RbTaSBr4 in C2, no. 5, neutral Br on the S site, periodic cell with 28 atoms
functional: r2SCAN0
remark: doubtful
calculated width of the largest electronic gap close to E_F: 2.055 eV

beta-GaS in P63/mmc, Re substituting for Ga, 1 in 16
functional: DD-r2SCANH
remark: doubtful: the moment doesn't fit the electron count, so bands are partly filled on this k-mesh
calculated width of the largest electronic gap close to E_F: 0.517 eV
calculated E_LUMO − E_HOMO: 0.000 eV
total spin magnetic moment of the cell: 1.5 μ_B
largest on-site spin moment: 1.187 μ_B
measured: undoped GaS (P63/mmc): band gap 2.5 eV

TaS4 in C2/c, no. 15, substitutional Se on the S site (site 4 of 4), 1 out of 32
functional: LDA
calculated width of the largest electronic gap close to E_F: 0.427 eV
calculated E_LUMO − E_HOMO: 0.427 eV

chalcopyrite cadmium silicon phosphide, substitutional vanadium on the Cd site, 1 out of 10
functional: r2SCAN+rVV10
remark: doubtful: the run may have ended in a false, metastable or unconverged electronic or spin state
calculated width of the largest electronic gap close to E_F: 0.850 eV
calculated E_LUMO − E_HOMO: 0.000 eV
measured: undoped CdSiP2 (I-42d): band gap 2.2 eV